1. AuV₅ [#65]: DFT-HSE06 formation energy -0.06 eV per atom
2. Al2SeS [Cm]: PBEsol+D3 (remark: doubtful: it includes the strain energy of another functional's geometry) formation energy -0.72 eV per atom
3. PtRh [#166]: DFT-r2SCAN formation energy -0.01 eV per atom
4. ordered Hg₀.₅Cd₀.₅Se₀.₇₅Te₀.₂₅ [#6]: SevenNet-l3i5 (machine-learned potential) formation energy -0.37 eV per atom
5. Heusler MgNi₂Sb: DFT-HSE06 formation energy -0.35 eV per atom
6. GaAg₂Ca₃ [#123]: DFT-r2SCAN formation energy -0.35 eV per atom
7. NiFe₂Mn [#139]: DFT-PBEsol (remark: doubtful) formation energy -0.03 eV per atom
8. InZnTlI₂Br₄ [#5]: DFT-HSE06 formation energy -0.90 eV per atom
9. ordered Hg₀.₂₅Zn₀.₇₅S₀.₅Se₀.₅ [#6]: DFT (LDA) (remark: doubtful: it includes the strain energy of another functional's geometry) formation energy -0.61 eV per atom
10. RuTi₃ [#123]: DFT-PBEsol formation energy -0.36 eV per atom
11. PtCoH₆ [#148]: DFT (LDA) (remark: doubtful: it includes the strain energy of another functional's geometry) formation energy 0.03 eV per atom
12. Rb2ZrCl6 [P-3m1]: DFT-PBEsol formation energy -2.03 eV per atom
13. Be4SeS3 [I4mm]: RPA@r2SCAN formation energy -1.09 eV per atom
14. HgSr₂O₃ [#139]: DFT-r2SCAN formation energy -2.13 eV per atom
15. Co₅Ru [#65]: r2SCAN+rVV10 formation energy 0.07 eV per atom
16. V₃N [#182]: DFT (LDA) formation energy -0.89 eV per atom